Calculations on a-InGaZnO (In:Ga:Zn = 3:2:1) with one O atom replaced by Cl (site: O, original bond lengths: O–Ga 1.88 and 1.89 Å, O–In 2.25 and 2.29 Å) with HISS (remark: a learned potential made the glass; not checked against measurements; one site in one model) yield a reaction energy for filling the oxygen vacancy with ½Cl2 (charge state 0 → +1, Fermi level at the CBM, negative if favorable) of -0.91 eV and a reaction energy for filling the oxygen vacancy with ½Cl2 (charge state +2 → +1, Fermi level at the CBM, negative if favorable) of -2.11 eV.
With HISS, we obtain for Cl occupying the oxygen site in a-InGaZnO4 cooled from the melt at 270 K/ps (O site originally coordinated by Ga (1.84 Å), two Zn (2.05 and 2.18 Å) and In (2.14 Å)) (remark: a learned potential made the glass; not checked against measurements; one site in one model) a reaction energy for filling the oxygen vacancy with ½Cl2 (charge state 0 → +1, Fermi level at the CBM, negative if favorable) of -1.33 eV and a reaction energy for filling the oxygen vacancy with ½Cl2 (charge state +2 → +1, Fermi level at the CBM, negative if favorable) of -3.05 eV.
With DD-PBE0, we obtain for a-InGaZnO (In:Ga:Zn = 4:1:1) with one O atom replaced by F (at an O site with original In–O bond lengths of 2.08, 2.12 and 2.13 Å) (remark: a learned potential made the glass; not checked against measurements; one site in one model) a reaction energy for filling the oxygen vacancy with ½F2 (charge state 0 → +1, Fermi level at the CBM, negative if favorable) of -4.36 eV and a reaction energy for filling the oxygen vacancy with ½F2 (charge state +2 → +1, Fermi level at the CBM, negative if favorable) of -4.61 eV.
Calculations on a-InGaZnO (In:Ga:Zn = 1:3:2) with one O atom replaced by Cl (where the host O had one 1.89 Å bond to Ga and three bonds to Zn of 1.99, 1.99 and 2.00 Å) with HISS (remark: a learned potential made the glass; not checked against measurements; one site in one model; includes a lasting rearrangement of the glass) yield a reaction energy for filling the oxygen vacancy with ½Cl2 (charge state 0 → +1, Fermi level at the CBM, negative if favorable) of -1.64 eV and a reaction energy for filling the oxygen vacancy with ½Cl2 (charge state +2 → +1, Fermi level at the CBM, negative if favorable) of -2.09 eV.
With HSE06 (relaxed in HSE06), we obtain for N on O's site in amorphous In-Ga oxide (In:Ga = 1:2) (at an O site originally bonded to Ga at 1.88 Å, Ga at 1.91 Å, Ga at 1.95 Å) (remark: a learned potential made the glass; not checked against measurements, and a related check on crystals missed; one site in one model) a reaction energy for filling the oxygen vacancy with ½N2 (charge state 0 → -1, Fermi level at the CBM, negative if favorable) of -0.92 eV and a reaction energy for filling the oxygen vacancy with ½N2 (charge state +2 → -1, Fermi level at the CBM, negative if favorable) of -1.14 eV.
With DD-PBE0, we obtain for N_O in amorphous Ga-Zn oxide (Ga:Zn = 1:1) (O site originally coordinated by two Ga at 1.84 and 1.86 Å and one Zn at 1.94 Å) (remark: a learned potential made the glass; not checked against measurements, and a related check on crystals missed; one site in one model) a reaction energy for filling the oxygen vacancy with ½N2 (charge state 0 → -1, Fermi level at the CBM, negative if favorable) of -0.29 eV and a reaction energy for filling the oxygen vacancy with ½N2 (charge state +2 → -1, Fermi level at the CBM, negative if favorable) of -2.46 eV.
Calculations on chlorine substituting for oxygen in amorphous In2O3 (at an O site with original In–O bond lengths of 2.09, 2.14 and 2.17 Å) with DD-PBE0 (remark: a learned potential made the glass; not checked against measurements; one site in one model) yield a reaction energy for filling the oxygen vacancy with ½Cl2 (charge state +2 → +1, Fermi level at the CBM, negative if favorable) of -1.00 eV.
With HSE06 (relaxed in HSE06), we obtain for N_O in amorphous In-Zn oxide (In:Zn = 5:1) (O site originally coordinated by four In atoms at 2.08, 2.13, 2.17 and 2.27 Å) (remark: a learned potential made the glass; not checked against measurements, and a related check on crystals missed; one site in one model) a reaction energy for filling the oxygen vacancy with ½N2 (charge state 0 → -1, Fermi level at the CBM, negative if favorable) of 0.92 eV and a reaction energy for filling the oxygen vacancy with ½N2 (charge state +2 → -1, Fermi level at the CBM, negative if favorable) of 1.65 eV.
With hybrid DFT (HSE06), we obtain for N on O's site in amorphous In-Ga oxide (In:Ga = 1:5) (at an O site originally bonded to Ga at 1.87 Å, Ga at 1.91 Å, Ga at 1.92 Å) (remark: a learned potential made the glass; not checked against measurements, and a related check on crystals missed; one site in one model) a reaction energy for filling the oxygen vacancy with ½N2 (charge state 0 → -1, Fermi level at the CBM, negative if favorable) of -0.20 eV and a reaction energy for filling the oxygen vacancy with ½N2 (charge state +2 → -1, Fermi level at the CBM, negative if favorable) of 0.09 eV.
Calculations on N on O's site in amorphous In-Zn oxide (In:Zn = 2:1) (mean over 4 sites with 3 In + 1 Zn around the replaced O) with hybrid DFT (HSE06) (remark: a learned potential made the glass; not checked against measurements, and a related check on crystals missed) yield a reaction energy for filling the oxygen vacancy with ½N2 (charge state +2 → -1, Fermi level at the CBM, negative if favorable) of 2.25 eV.
Calculations on Cl_O in amorphous In-Zn oxide (In:Zn = 1:3) (mean of the values at the individual sites) with HISS (remark: a learned potential made the glass; not checked against measurements) yield a reaction energy for filling the oxygen vacancy with ½Cl2 (charge state 0 → +1, Fermi level at the CBM, negative if favorable) of -2.04 eV and a reaction energy for filling the oxygen vacancy with ½Cl2 (charge state +2 → +1, Fermi level at the CBM, negative if favorable) of -2.03 eV.
With HISS, we obtain for nitrogen substituting for oxygen in amorphous Ga2O3 (at an O site with original Ga–O bond lengths of 1.82, 1.84 and 1.89 Å) (remark: a learned potential made the glass; not checked against measurements, and a related check on crystals missed; one site in one model) a reaction energy for filling the oxygen vacancy with ½N2 (charge state 0 → -1, Fermi level at the CBM, negative if favorable) of -1.61 eV and a reaction energy for filling the oxygen vacancy with ½N2 (charge state +2 → -1, Fermi level at the CBM, negative if favorable) of -3.51 eV.
With hybrid DFT (HSE06), we obtain for N on O's site in amorphous In-Ga oxide (In:Ga = 1:1) (at an O site originally bonded to In at 2.05 Å, In at 2.06 Å, In at 2.09 Å) (remark: a learned potential made the glass; not checked against measurements, and a related check on crystals missed; one site in one model) a reaction energy for filling the oxygen vacancy with ½N2 (charge state 0 → -1, Fermi level at the CBM, negative if favorable) of 1.19 eV and a reaction energy for filling the oxygen vacancy with ½N2 (charge state +2 → -1, Fermi level at the CBM, negative if favorable) of -0.03 eV.
With DFT (r2SCAN), we obtain for N on O's site in amorphous In-Ga-Zn oxide (In:Ga:Zn = 1:1:4) (at an O site originally bonded to Ga at 1.82 Å, Zn at 1.89 Å, Zn at 1.92 Å) (remark: a learned potential made the glass; not checked against measurements, and a related check on crystals missed; one site in one model; in a larger cell the conduction band may take its electrons) a reaction energy for filling the oxygen vacancy with ½N2 (charge state 0 → -1, Fermi level at the CBM, negative if favorable) of 0.78 eV and a reaction energy for filling the oxygen vacancy with ½N2 (charge state +2 → -1, Fermi level at the CBM, negative if favorable) of 0.64 eV.
With HISS, we obtain for F on O's site in amorphous In-Ga-Zn oxide (In:Ga:Zn = 1:1:2) (at an O site originally bonded to Ga at 1.90 Å, Zn at 2.08 Å, In at 2.09 Å, Zn at 2.25 Å) (remark: a learned potential made the glass; not checked against measurements; one site in one model; includes a lasting rearrangement of the glass) a reaction energy for filling the oxygen vacancy with ½F2 (charge state 0 → +1, Fermi level at the CBM, negative if favorable) of -3.59 eV and a reaction energy for filling the oxygen vacancy with ½F2 (charge state +2 → +1, Fermi level at the CBM, negative if favorable) of -4.40 eV.
Calculations on F_O in amorphous In-Zn oxide (In:Zn = 1:2) (where the host O had one 1.99 Å bond to Zn and three bonds to In of 2.17, 2.19 and 2.35 Å) with HISS (remark: a learned potential made the glass; not checked against measurements; one site in one model) yield a reaction energy for filling the oxygen vacancy with ½F2 (charge state 0 → +1, Fermi level at the CBM, negative if favorable) of -5.48 eV and a reaction energy for filling the oxygen vacancy with ½F2 (charge state +2 → +1, Fermi level at the CBM, negative if favorable) of -5.01 eV.
Calculations on a-InGaZnO (In:Ga:Zn = 4:2:3) with one O atom replaced by F (O site with d(O–Ga) = 1.85 Å and d(O–In) = 2.09, 2.14 Å in the defect-free cell) with DFT (r2SCAN) (remark: a learned potential made the glass; not checked against measurements; one site in one model) yield a reaction energy for filling the oxygen vacancy with ½F2 (charge state 0 → +1, Fermi level at the CBM, negative if favorable) of -5.14 eV and a reaction energy for filling the oxygen vacancy with ½F2 (charge state +2 → +1, Fermi level at the CBM, negative if favorable) of -4.53 eV.
Calculations on F_O in amorphous In-Zn oxide (In:Zn = 1:1) (O site originally coordinated by four In atoms at 2.08, 2.09, 2.26 and 2.33 Å) with DFT (r2SCAN) (remark: a learned potential made the glass; not checked against measurements; one site in one model) yield a reaction energy for filling the oxygen vacancy with ½F2 (charge state +2 → +1, Fermi level at the CBM, negative if favorable) of -4.09 eV.
Calculations on Cl_O in amorphous In-Zn oxide (In:Zn = 1:5) (O site originally coordinated by four Zn atoms at 1.94, 1.94, 2.03 and 2.14 Å) with hybrid DFT (HSE06) (remark: a learned potential made the glass; not checked against measurements; one site in one model) yield a reaction energy for filling the oxygen vacancy with ½Cl2 (charge state 0 → +1, Fermi level at the CBM, negative if favorable) of -2.41 eV and a reaction energy for filling the oxygen vacancy with ½Cl2 (charge state +2 → +1, Fermi level at the CBM, negative if favorable) of -1.64 eV.
With DFT (r2SCAN), we obtain for a-InGaZnO (In:Ga:Zn = 5:1:6) with one O atom replaced by N (O site with d(O–Ga) = 1.84 Å and d(O–In) = 2.06, 2.16 Å in the defect-free cell) (remark: a learned potential made the glass; not checked against measurements, and a related check on crystals missed; one site in one model) a reaction energy for filling the oxygen vacancy with ½N2 (charge state 0 → -1, Fermi level at the CBM, negative if favorable) of 1.43 eV and a reaction energy for filling the oxygen vacancy with ½N2 (charge state +2 → -1, Fermi level at the CBM, negative if favorable) of 1.22 eV.
Calculations on N_O in amorphous Ga-Zn oxide (Ga:Zn = 5:1) (at an O site with original Ga–O bond lengths of 1.87, 1.93 and 1.95 Å) with HISS (remark: a learned potential made the glass; not checked against measurements, and a related check on crystals missed; one site in one model) yield a reaction energy for filling the oxygen vacancy with ½N2 (charge state 0 → -1, Fermi level at the CBM, negative if favorable) of -1.39 eV and a reaction energy for filling the oxygen vacancy with ½N2 (charge state +2 → -1, Fermi level at the CBM, negative if favorable) of -2.87 eV.
With HSE06 (relaxed in HSE06), we obtain for N_O in amorphous Ga-Zn oxide (Ga:Zn = 1:5) (O site with d(O–Ga) = 1.80 Å and d(O–Zn) = 1.89, 1.98 Å in the defect-free cell) (remark: a learned potential made the glass; not checked against measurements, and a related check on crystals missed; one site in one model) a reaction energy for filling the oxygen vacancy with ½N2 (charge state 0 → -1, Fermi level at the CBM, negative if favorable) of 0.67 eV and a reaction energy for filling the oxygen vacancy with ½N2 (charge state +2 → -1, Fermi level at the CBM, negative if favorable) of -0.25 eV.
With DD-PBE0, we obtain for N_O in amorphous Ga-Zn oxide (Ga:Zn = 2:1) (site: O, original bond lengths: O–Ga 1.85 and 2.03 Å, O–Zn 2.12 and 2.15 Å) (remark: a learned potential made the glass; not checked against measurements, and a related check on crystals missed; one site in one model) a reaction energy for filling the oxygen vacancy with ½N2 (charge state 0 → -1, Fermi level at the CBM, negative if favorable) of -1.11 eV and a reaction energy for filling the oxygen vacancy with ½N2 (charge state +2 → -1, Fermi level at the CBM, negative if favorable) of -2.84 eV.
Calculations on F on O's site in amorphous In-Ga-Zn oxide (In:Ga:Zn = 1:4:1) (at an O site originally bonded to Ga at 1.83 Å, Ga at 1.92 Å, Ga at 2.15 Å) with hybrid DFT (HSE06) (remark: a learned potential made the glass; not checked against measurements; one site in one model) yield a reaction energy for filling the oxygen vacancy with ½F2 (charge state 0 → +1, Fermi level at the CBM, negative if favorable) of -4.03 eV and a reaction energy for filling the oxygen vacancy with ½F2 (charge state +2 → +1, Fermi level at the CBM, negative if favorable) of -4.34 eV.